* perovskite BaZrO3 with 2 Ba replaced by Ca in a supercell of 8 formula units, 1 SQS, SG Pmm2, stress = 0, pseudocubic a ≤ b ≤ c: r2SCAN+rVV10 (remark: not checked against measurements; the perovskite cell's tilts and polarity may come from its cation order; the cell is polar, so this may be a frozen ferroelectric's response; includes local shifts around the defects) ionic polarization calculated from formal charges 6.8 μC/cm²
* an adlayer of acac on Mo(111), 1.55 nm² cell, acac: acetylacetonate: rev-vdW-DF2 work function at an adsorbate density of 3.2 nm⁻² 2.99 eV, mean net charge per adsorbate from Bader analysis, coverage 3.2 per nm² -1.41 e, work function at an adsorbate density of 3.9 nm⁻² 2.67 eV, mean net charge per adsorbate from Bader analysis, coverage 3.9 per nm² -1.11 e
* Ni(PF3)2/δ-Ni2Si(100) (Ni-terminated, axes b < a < c): rev-vdW-DF2 (remark: some starts fell apart, so it may be short-lived) shortest Ni–Si bond length between adsorbate and surface 2.13 Å, shortest Ni(adsorbate)–Ni(surface) bond length 2.46 Å, shortest P–Ni bond length between adsorbate and surface 2.06 Å, max. Ni-P bond length (adsorbate) 2.79 Å, max. F-P bond length (adsorbate) 1.60 Å
* MoCl5 + HN(CH3)2 → Mo(N(CH3)2)Cl4 + HCl (protonolysis, gas phase): ωB97X-D3(BJ) change in entropy from reactants to products at 298 K and 1 bar -11.5 J/(mol K), ΔZPE_rxn -13.2 kJ/mol
* gaseous TiCl3, name: titanium trichloride: CCSD(T)//ωB97X-D3(BJ) (remark: not checked against measurements) vertical electron affinity (VEA) 1.57 eV, adiabatic electron affinity (AEA) 1.96 eV, vertical detachment energy of the anion 2.49 eV
* amorphous SiO2 with 4.1 OH per nm², reaction O-H* + HfCp(NMe2)3 → O-Hf(C5H5)(NMe2)2* + HNMe2 (HfCp(NMe2)3 = (cyclopentadienyl)tris(dimethylamido)hafnium) at a full inhibitor layer of methanesulfonic acid (bound by MeSO3H + OH* → CH3SO3* + H2O; 3.4 per nm²), 1.45 nm² cell, gas at 10 Pa: transition-state theory on HSE06-D3(BJ)//r2SCAN+rVV10 (remark: not checked against measurements; from a constrained structure, not a true saddle; one patch of a glass that a learned potential made; the slab has a lower form; with estimated vibrations) log k (base 10, k in s⁻¹) for the surface reaction from the adsorbed state at 250 °C -14.1
* sapphire (alumina), germanium-on-aluminum substitution (Ge_Al), charge 0, spin 1/2, about C3 symmetry, nucleus: Al with 6 O at 1.84 to 1.99 Å, 3.46 Å from the atom with the most spin, mean of 3 alike: HSE06 (remark: this charge is never the stable one; the isotropic part lacks core polarization) smallest-magnitude principal component of A(²⁷Al) 2.28 MHz, aluminum-27 A-tensor principal value ranked second by magnitude 2.66 MHz, ²⁷Al principal hyperfine constant Aii (largest in magnitude) 4.67 MHz
* dissociation of adsorbed CO2 into adsorbed CO and O on O-precovered Ru(0001) (11.8 O atoms per nm²), A = 1.02 nm²: harmonic transition-state theory on r2SCAN+rVV10//rev-vdW-DF2 (remark: the same calculation in rev-vdW-DF2 missed its lab check on clean surfaces' barriers) log10(k1/s⁻¹), forward step, T = 200 °C -2.3, log10(k1/s⁻¹), forward step, T = 300 °C 0.0, log10(k1/s⁻¹), forward step, T = 400 °C 1.6, log10 of the reverse rate constant in s⁻¹ at 300 °C, per site at unit coverages -0.8, decadic logarithm of the reactive sticking coefficient at 300 °C in the absence of blocking by the layer -11.8
* SiCl3I adsorbed on Si-terminated t-WSi2(112): optB88-vdW//rev-vdW-DF2 (remark: the same calculation in rev-vdW-DF2 missed its lab check on binding energies) ΔG_ads (harmonic approximation, 200 °C, 10 Pa) 0.65 eV, ΔG_ads (harmonic approximation, 300 °C, 10 Pa) 0.90 eV, ΔG_ads (harmonic approximation, 400 °C, 10 Pa) 1.15 eV
* subsurface interstitial O under the Si-terminated C54-TiSi2(111) surface, axes a < b < c, the most weakly bound atom of an adsorbed layer of 4.4 O atoms/nm² (3 per cell), with the others left on the surface, most stable site up to 2.15 Å deep: BEEF-vdW on rescaled rev-vdW-DF2 geometries (remark: the same calculation in rev-vdW-DF2 missed its lab check on pure metals; the clean surface is partly reconstructed; metastable, as a structure with a displaced host atom lies lower) energy relative to adsorbed O 1.37 eV
* CuAl [C2/m], Cu on Al's site, the 2d Al site, cell with β = 125°: RPBE + dilute-defect thermodynamics (remark: not checked against measurements) effective E_f of the defect in stoichiometric material at low T 0.36 eV
* HfO2 + 3.12 at.% Ba (cation basis), orthorhombic Pbca, antipolar, with 1.56% of O sites empty to balance the dopant charge, in-plane lattice fixed to the polar phase's (111) plane at -1% biaxial strain, most stable orientation of this phase, one Hf31BaO63 special quasirandom structure: r2SCAN (remark: not checked against measurements) smallest pseudocubic lattice constant 5.003 Å, intermediate pseudocubic lattice parameter 5.078 Å, longest pseudocubic lattice constant 5.240 Å